Calculated properties

With MS-PBEl, we obtain for Ca4SSe3 (R-3m) an E_form of -2.11 eV per atom. With DFT (PBEsol), we obtain for CaMgYTaO6 (F-43m) an E_form of -2.97 eV per atom. Calculations on InAlP2 (P-4m2) with r2SCAN meta-GGA yield an E_form of -0.55 eV per atom. Calculations on B5N3As2 (Cm) with RPA@r2SCAN yield an E_form of -0.23 eV per atom. Calculations on Au4In2Sn (R-3m) with r2SCAN meta-GGA (remark: doubtful: it includes the strain energy of another functional's geometry) yield an E_form of -0.12 eV per atom. Calculations on LaAu2ZnSb (P4/nmm) with MACE-MPA-0 (machine-learned potential) yield an E_form of -0.59 eV per atom. With optB88-vdW, we obtain for Ti4VIn3 (I4/mmm) (remark: doubtful: it includes the strain energy of another functional's geometry) an E_form of -0.09 eV per atom. With r2SCAN meta-GGA, we obtain for LaCu2BiO2Se2 (P4mm) an E_form of -1.49 eV per atom. Calculations on HfV3Mo2Ge4 (Amm2) with PET-OMat-S (machine-learned potential) yield an E_form of -0.24 eV per atom. Calculations on Ca3Sc3Ge2TaO14 (P321) with HSE06 hybrid DFT yield an E_form of -3.02 eV per atom. With AM05, we obtain for LaPt3B (P4mm) an E_form of -0.88 eV per atom. Calculations on Sn2Zn5S7 (R3m) with r2SCAN+rVV10 yield an E_form of -0.79 eV per atom. Calculations on SnBiSe3 (R-3) with optPBE-vdW yield an E_form of -0.33 eV per atom. With DFT (PBEsol), we obtain for Cu2InSn (Pmmn) (started as P21/m) an E_form of -0.02 eV per atom. Calculations on VMoNi8 (Pmmm) with DFT (PBEsol) yield an E_form of -0.08 eV per atom. Calculations on LiCo2IO6 (R3) with BEEF-vdW (remark: doubtful: it includes the strain energy of another functional's geometry) yield an E_form of -0.87 eV per atom. Calculations on GeSi8C (R3m) with DFT-LDA yield an E_form of 0.21 eV per atom. With r2SCAN-L, we obtain for TiMoSe4 (Cm) (remark: doubtful: it includes the strain energy of another functional's geometry) an E_form of -0.84 eV per atom. Calculations on Pb7STe6 (C2/m) with r2SCAN meta-GGA yield an E_form of -0.52 eV per atom. With optB88-vdW, we obtain for LaAgO3 (Ama2) an E_form of -2.06 eV per atom. Calculations on BeLi2F4 (I-42m) with DFT (PBEsol) yield an E_form of -3.02 eV per atom. Experimentally, BeLi2F4 (R-3) has a formation enthalpy of -544.18 kcal/mol, or -3.3711 eV/atom (298 K). With BEEF-vdW, we obtain for SrGe2P2 (R-3m) (remark: doubtful: it includes the strain energy of another functional's geometry) an E_form of -0.43 eV per atom. With DFT (PBEsol), we obtain for MgNi6Ga (P4/mmm) an E_form of -0.18 eV per atom. With MACE-MPA-0 (machine-learned potential), we obtain for La2BiO2 (I4/mmm) an E_form of -2.81 eV per atom.